Calculated properties

When FeB-type ZrGe (-1.5% biaxial strain in the (001) plane) is calculated with rMS-RPBEl, the DOS near E_F (about ±0.2 eV) is 0.222 states/eV per atom.
When TiTaMo4 (space group Cmmm) is calculated with EAM (force field), the Hill shear modulus is 98.81 GPa, the Young's modulus (Voigt–Reuss–Hill average) is 258.0 GPa, the ν_H is 0.306, the polycrystalline longitudinal sound velocity is 5.804 km s⁻¹, the transverse elastic wave velocity in the polycrystal is 3.070 km s⁻¹ and the θ_D from the mean sound velocity is 404.0 K.
We ran PBEsol on HfFe4Al8 (space group I4/mmm) (at 10 GPa) and found that its magnetization M is 0.33 μB per atom.
When Sc2Ge2O7 (C2/m) at ambient pressure is measured, the refractive index is 1.847. We ran r2SCAN on thortveitite-type Sc2Ge2O7 (at 12 GPa) and found that its E_onset (α = 10 μm⁻¹) is 5.822 eV, its optical reflectance for 589 nm light is 9.871 %, its RI at 589 nm is 1.916, its imaginary part of the refractive index at 589 nm is 0.000 and its imaginary part of the refractive index at 193 nm is 0.477.
We ran EAM (force field) on Au3Mg (space group I4/mmm) and found that its bulk modulus is 132 GPa.
We ran r2SCAN on Ag2CaSnO4 (space group P2/m) (on the lattice of K2CaSnO4) (remark: doubtful: the gap is so narrow that the bands may be crossed or inverted) and found that its calculated energy gap is 0.14 eV.
When Lu2SbBi (space group R-3m) is calculated with SOGGA, the DOS near E_F (about ±0.2 eV) is 0.163 states/eV per atom and the average electron speed at the Fermi level is 7.824 10⁵ m/s.
We ran r2SCAN on Li2SiTe3 (space group Imm2) and found that its atomic volume is 29.6 Å^3/atom.
We ran PBEsol on HfTi2C (space group Cmmm) and found that its ΔH_f is -0.47 eV/atom.
We ran ωB97X on Hg3S2Te (space group P63mc) and found that its calculated min. direct gap is 3.408 eV.
We ran HSE06+D3(BJ) on C2I4O2Pt2 (space group C2/c) (remark: doubtful) and found that its hole conductivity effective mass (directional harmonic mean) is 1.827 mₑ.
We ran MS-B86bl on VW (space group R-3m) and found that its atomic volume is 15.0 Å^3/atom.
When ordered In0.4Ga0.6P0.8As0.2 (space group Cm) (at 6 GPa) is calculated with HSE06, the calculated min. direct gap is 2.173 eV.
We ran PBEsol on MoSi7C8 (space group P3m1) and found that its DOS near E_F (about ±0.4 eV) is 0.120 states/eV per atom.
When ZrS3 (ZrSe3 type, P21/m) at ambient pressure is measured, the optical gap is 2.08 eV (single crystal, indirect exciton gap, E perpendicular to b, optical absorption). When ZrS3 (space group Cmcm) (at 4.5 GPa) is calculated with rev-vdW-DF2, the calculated energy gap is 0.66 eV.
When unstrained Ni (fcc, Fm-3m) is measured, the ordered moment is 0.6 μB (for Ni, 0 K, neutron diffraction). We ran r2SCAN on fcc Ni (+1.5% uniaxial strain along [111]) and found that its DOS near E_F (about ±0.2 eV) is 1.315 states/eV per atom, its average electron speed at the Fermi level is 3.346 10⁵ m/s, its spin polarization P close to the Fermi level is -78.05 %, its max. atomic spin moment m_s is 0.740 μB, its total energy per atom referenced to zero strain is 2.388 meV per atom and its axial stress under uniaxial loading (tensile positive) is 5.087 GPa.